monoclinic hafnia (P21/c, No. 14), N-Sr pair (N_O–Sr_Hf), charge +2, spin 1/2, on the O site with 3 Hf at a mean 2.08 Å, about C1 symmetry, nucleus: O with 1 N at 1.34 Å, 2 Hf at 2.14 to 2.36 Å and 1 Sr at 2.37 Å, 1.34 Å from the atom with the most spin by PBEsol on HSE06 geometries -> isotropic part of the ¹⁷O hyperfine tensor -5.37 MHz, ¹⁷O anisotropic HFCC A_aniso (A∥ = A_iso + 2A_aniso) -25.3 MHz, ¹⁷O quadrupolar coupling constant C_Q -11.0 MHz, site spin magnetisation (Voronoi-cell integration) 0.148 electrons
reaction TaCp2N* → TaCp2* + N* on N-terminated ε-TaN(10-11) by r²SCAN+rVV10//rev-vdW-DF2 (remark: the same calculation in rev-vdW-DF2 missed its lab check; an adsorbate's ring lies on the surface, and has nearly left its metal; the saddle has no imaginary mode on a rigid slab; the barrier may be far too high, as the path may not begin at the reactant's lowest pose) -> energy barrier for the surface reaction from the adsorbed initial state 1.55 eV
amorphous In-Ga oxide (In:Ga = 3:1), O atom (bonded to 1 In and 2 Ga at 1.87 to 2.09 Å), defect-free, quenched sample 6 by LAK on r²SCAN geometries (remark: such values missed their lab check; a learned potential made the glass) -> ¹⁷O NMR quadrupolar coupling parameter C_Q 5.21 MHz
clean copper (110) surface, ordered monolayer of the thiol C10H5F17S (R-SH → RS* + ½ H2, R = 1H,1H,2H,2H-perfluorodecyl), 2.79 molecules/nm², 1 per cell by r²SCAN+rVV10 on rev-vdW-DF2 geometries (remark: not checked against measurements; without the metal adatoms that real thiolates bind; a thicker slab binds a little more weakly) -> ΔE_rxn per molecule (vs uncoated surface + gas, negative if favourable) -2.65 eV
4H-silicon carbide, vanadium substitutional on Si next to H at an interstitial site, at the k site of Si, total magnetic moment 1 μ_B for q = +1 and 2 μ_B for q = 0 by DD-r²SCAN (remark: from an extrapolated curve; such barriers missed their lab check, and real ones can be far lower) -> ΔE_b for hole capture, q = 0 (classical, from potential energy curves along the configuration coordinate) 0.71 eV
BN (F-43m), Ni on B's site, net spin 2 μB at charge -1 and 1 μB at charge -2 by DD-r²SCAN + one-dimensional multiphonon theory with HSE06 coupling (remark: such values missed their lab check badly, and real capture can be far faster) -> direct multiphonon electron capture cross-section at 300 K, charge state -1 3.2e-18 cm²
W (tungsten), Pd–vacancy pair (Pd_W–Va_W), in the lowest-energy configuration along its migration path by RPBE (remark: the same calculation in PBEsol missed its lab check) -> relaxation volume ΔV_rel -6.4 Å3
monoclinic Hf0.5Zr0.5O2 (P21/c) alloyed with Si and Ce at 6.25% and 6.25% of the metal sites, respectively, cell and ions relaxed to zero stress, single Hf14Zr14Si2Ce2O64 SQS cell by r²SCAN+rVV10 (remark: the monoclinic phase is strongly distorted) -> effective number of nearest neighbors of Si 4.4, mean bond length around Si 1.715 angstrom, effective number of nearest neighbors of Hf 6.4, mean bond length around Hf 2.120 angstrom, effective number of nearest neighbors of Zr 6.4, mean bond length around Zr 2.126 angstrom
a Si dangling bond (backed by two Si and one O) near the interface of Al2O3 on Si(001), 0.6 Å into the Si from interface 2, the lower (001) face of Si against Al2O3, total charge 0, reaction: Si• + HCl → Si-Cl + H by RPBE (remark: one path at one site in one model; an end point may not be fully relaxed; not checked against measurements) -> ΔE of reaction, isolated reactants to isolated products 1.00 eV
the reaction CH3C(C)C(C)CH3* → 2 CH3CC* on Ru/Si-terminated CsCl-type RuSi(110) precovered with 14.4 Si per nm², 0.97 nm² cell by optB88-vdW//rev-vdW-DF2 (remark: the same calculation in rev-vdW-DF2 missed its lab check on clean surfaces' barriers; the surface itself rearranges; the layer rearranges into a higher form than its reference, and a lower one may exist; the barrier may be too low, as DFT didn't follow the whole path) -> energy barrier for the surface reaction from the adsorbed initial state 3.45 eV
the reaction Ni(CH2CHCH2)(Cp)* → Ni(Cp)* + CH2CHCH2* on Si-terminated NiSi2(111) precovered with 5.2 I per nm², 1.15 nm² cell by harmonic transition-state theory on RPBE//rev-vdW-DF2 (remark: any barrier to entering the layer is left out; may be too fast, as any rise to the separated fragments isn't counted) -> log10 of the unblocked reaction probability per gas-surface encounter at 300 °C (no blocking by the layer) -14.9
bare Ta(110), surface Ta atom (bonded to 10 Ta, and to O of the adsorbate; 0.1 Å above the adsorbate-free surface's top heavy atom; one of 4 alike) beside reacted H2O2 (split into 2 × OH (on Ta)), coverage 0.81 per nm² by PBEsol ΔSCF on r²SCAN+rVV10 geometries (remark: other products may be lower) -> binding energy of the Ta 4f7/2 photoemission line (zero at the Fermi level, calibrated using one measured line) 22.14 eV, Ta 4f7/2 CLS relative to the substrate component 0.57 eV
GeAsSe (Pnna, No. 52), Ru at an interstitial site by DD-RSH-CAM (remark: a lower state may be missing; the guest may have taken a host atom's site; less sure for a partly filled d or f shell; a charge may not be stable; this method missed its lab check) -> (-2/-3) CTL below the CBM 0.07 eV
non-crystalline In–Ga–Zn oxide with [In]:[Ga]:[Zn] = 1:4:1, O atom (bonded to 1 Ga and 2 Zn at 1.83 to 1.97 Å), pristine, quenched model 8 by LAK on r²SCAN geometries (remark: such values missed their lab check; a learned potential made the glass; the sign means little, as η is near 1) -> ¹⁷O NMR quadrupolar coupling parameter C_Q 4.81 MHz
AlN (aluminum nitride), S-vacancy pair (S_N–Va_Al), charge 0, spin 1, about Cs symmetry, nucleus: Al with 4 N at 1.88 to 1.89 Å, 1.88 Å from the atom with the most spin, mean of 2 alike by HSE06 -> ²⁷Al C_Q 3.02 MHz, asymmetry parameter η 0.66, site spin magnetisation (Voronoi-cell integration) -0.001 electrons, s-orbital spin population in the atom's PAW sphere -0.003 electrons, PAW-sphere p spin population of the atom -0.005 electrons, d-orbital spin population in the atom's PAW sphere 0.004 electrons
reaction Ru(Me-amd)2(CO)2* → Ru(CH3NC(CH3)NCH2)(Me-amd)(CO)2* + H* on Al/Ru-terminated RuAl(110), Me-amd: N,N'-dimethylacetamidinate by r²SCAN+rVV10//rev-vdW-DF2 (remark: the same calculation in rev-vdW-DF2 missed its lab check; the slab's lower magnetic state isn't used) -> energy barrier for the surface reaction from the adsorbed initial state 0.30 eV, E_TS − E(gas-phase reactant) -4.59 eV